DFT results

When Cs2HgO2 [I4/mmm] (-2% biaxial strain in the (001) plane) is calculated with PBE, the strain component in the direction normal to (001) is 1.480 %.